Ag7Cu [Cmmm] by EAM (force field) (remark: without LO-TO splitting) -> ω_max(Γ) 181 1/cm
CsLiZnTe2 [I-4m2] by DFT (r2SCAN) (remark: without LO-TO splitting) -> ω_max(Γ) 330 1/cm